{"compound": "tetragonal Al₃Ti", "space_group": "I4/mmm", "system": "isolated 1.83 nm thick (101) slab, D0₂₂ structure, 21 atomic layers, Al-terminated on both faces with the cut 0.87 Å above the next Al layer, 300 K, current along [010], projected on atomic spheres", "method": "r2SCAN", "layer-resolved ballistic conductance fraction (layer 7 from the top, Ti plane) [%]": 16.0, "layer-resolved ballistic conductance fraction (layer 8 from the top, Al plane) [%]": 0.9, "layer-resolved ballistic conductance fraction (layer 9 from the top, Al plane) [%]": 0.9, "layer-resolved ballistic conductance fraction (layer 10 from the top, Al plane) [%]": 0.8, "layer-resolved ballistic conductance fraction (layer 11 from the top, Ti plane) [%]": 16.0}
{"compound": "NH₂/NH-terminated a-Si₃N₄ (4.3 NH₂ nm⁻², 4.3 NH nm⁻²)", "system": "etch step (*N)3Si(OH) + H2O(g) → (*N)2Si(OH)2 + *NH (H2O breaking the Si-N back bond), Si center, neighbors before reaction O (1.65 Å), N (1.74 Å), N (1.75 Å) and N (1.77 Å), scission of the 1.77 Å bond, 1.16 nm² cell", "method": "transition-state theory on rev-vdW-DF2//r2SCAN+rVV10", "remark": "r2SCAN+rVV10 missed its lab check on barriers; a lower path may exist; its edge-sharing tetrahedra may be unusually reactive; one patch of a glass that a learned potential made; one site of one small amorphous model; the surface is metastable, as it has a lower form", "log₁₀ of the barrier-crossing rate (s⁻¹ per free site) from the gas phase at 25 °C and 1 Torr": -24.7, "log₁₀ of the barrier-crossing rate (s⁻¹ per free site) from the gas phase at 250 °C and 1 Torr": -13.5, "log₁₀ of the barrier-crossing rate (s⁻¹ per free site) from the gas phase at 600 °C and 1 Torr": -7.4, "common logarithm of the rate coefficient in s⁻¹ for crossing the barrier from the adsorbed state at 25 °C": -23.1, "common logarithm of the rate coefficient in s⁻¹ for crossing the barrier from the adsorbed state at 250 °C": -8.1, "common logarithm of the rate coefficient in s⁻¹ for crossing the barrier from the adsorbed state at 600 °C": -0.1}
{"compound": "hydroxylated α-Al2O3(0001), with 15.3 bridging OH per nm²", "system": "reaction Ru(chd)(CO)3 → Ru(chd)(CO)2* + CO (neutral ligand's displacement; chd = 1,3-cyclohexadiene), 1.37 nm² cell", "method": "rev-vdW-DF2//r2SCAN+rVV10", "remark": "not checked against measurements; a higher saddle may lie on the way; a lower path may exist; the path ends above the lowest product, and the step's own rise may be far lower; the saddle may be that of another motion", "overall energy barrier including desorption (largest rise from any state to a later one) [eV]": 2.01}
{"compound": "splitting of surface-bound Si₃H₈ into adsorbed SiH₃SiHSiH₃ and one hydrogen adatom on the silicon-terminated (112) face of tetragonal MoSi₂ precovered with 5.6 iodine atoms per square nanometer", "system": "surface cell area 1.24 nm²", "method": "harmonic transition-state theory on rev-vdW-DF2", "remark": "this method missed its lab check on clean surfaces' barriers; the barrier may be far too high, as the path may not begin at the reactant's lowest pose; the surface itself rearranges; the layer rearranges into a higher form than its reference, and a lower one may exist; the search may have missed a lower arrangement of the layer", "log10 of the probability of reaction per impinging gas molecule at 300 °C, provided the layer does not block it": -11.9}
{"compound": "a-HfO₂/a-InGaZnO₄ stack", "system": "O atom (bonded to 1 H at 0.98 Å and 2 Ga at 1.86 to 1.90 Å; bonded to the added H; 4.2 Å into the amorphous InGaZnO4 from the interface) at a Ga vacancy with added 2 H (charge +2; spin moment 1 μB; 2.3 Å into the amorphous InGaZnO4 from the interface) in a stack", "method": "PBEsol ΔSCF on HSE06 geometries", "remark": "atoms' shifts narrowly missed their lab check; one small model of the interface; includes a wider rearrangement of the stack; atoms move off their sites", "initial-state contribution to the O 1s core-level shift relative to the same atom without the defect [eV]": 0.80, "screening part of the defect-induced O 1s core-level shift (same atom, with vs. without the defect) [eV]": 0.64}
{"compound": "ordered Hf₀.₅Zr₀.₅O₂", "space_group": "Pc", "system": "(V_Zr + W_Hf) complex, polar orthorhombic phase, Hf and Zr in alternate (001) planes, charge -3, spin 1/2, about C1 symmetry, nucleus: Zr with 7 O at 2.03 to 2.26 Å, 3.75 Å from the atom with the most spin", "method": "r2SCAN on HSE06 geometries", "remark": "not checked against measurements; the sign means little, as η is near 1", "⁹¹Zr nuclear quadrupole coupling constant (NQCC) [MHz]": 31.7}
{"compound": "P-doped amorphous SiO2 (PSG) with eight Si atoms for every P atom (simulation cell Si₃₂P₄O₇₄)", "system": "reaction P-O + HBr → P-Br + H-O of one molecule with one P-O bond, at the saddle point for cleavage of one representative 1.54 Å bond between the attacked P, bound to 4 O, and the leaving O, bridging 1 P and 1 Si at 157°", "method": "r2SCAN+rVV10", "remark": "the glass is a bond-switching model", "attacked-P Bader charge [e]": 3.49, "net Bader charge on the departing O [e]": -1.48, "partial charge (Bader) on the molecule's Br [e]": -0.54, "AIM charge on the hydrogen atom being transferred [e]": 0.65}
{"compound": "wurtzite GaN", "space_group": "P63mc", "system": "Cd on Ga's site next to a vacancy of Ga, net spin 1 μB at charge +1 and 0 μB at charge 0", "method": "HSE06", "remark": "the same atoms are lower as another defect; such values missed their lab check", "ΔE_rel at q = +1, initial geometry q = 0 [eV]": 0.54, "mean number of phonons emitted (Huang–Rhys factor) on relaxing in charge state +1 from the charge 0 geometry": 14, "effective phonon energy at charge +1, +1/0 configuration coordinate [meV]": 33, "ΔE_rel at q = 0, initial geometry q = +1 [eV]": 0.68, "mean number of phonons emitted (Huang–Rhys factor) on relaxing in charge state 0 from the charge +1 geometry": 17, "effective phonon energy at charge 0, +1/0 configuration coordinate [meV]": 36}